Calculations on BaIn2Ga in Amm2 with r2SCAN yield a DOS(E_F) of 0.42 per eV per atom.

Calculations on tetragonal RhPd6Cu in P4/mmm with r2SCAN yield a DOS(E_F) of 0.96 per eV per atom.

Calculations on SrAu2P in I-4m2 with r2SCAN yield a DOS(E_F) of 0.52 per eV per atom.

With r2SCAN+rVV10, we obtain for orthorhombic ordered LaTe0.75S0.25 in Cmmm a DOS(E_F) of 0.42 per eV per atom.